DFT results

At the B3LYP-D4/C-PCM level, the aqueous reaction in which H2SO5 oxidizes the silicon–silicon bond of SiH(OH)-Si on an edge of the hydrogen-capped ten-silicon cage representing the silicon (100) face (multi-step oxidation pathway, 3 extra explicit waters, 1 mol L⁻¹ pre-associated etchant) (remark: this method missed its lab check) shows a ΔG at 25 °C from the lower to the upper of the two points defining the ωB97M-V barrier of 103.4 kJ/mol.

According to B3LYP-D4/C-PCM, the aqueous cleavage of the Si-As bond of SiF3-AsH2 (a cluster model of arsenic-doped silicon) by HF (3 further explicit waters, etchant at 1 mol/L, associative path) (remark: this method missed its lab check) has a ΔG at 25 °C from the lower to the upper of the two points defining the ωB97M-V barrier of 52.6 kJ/mol.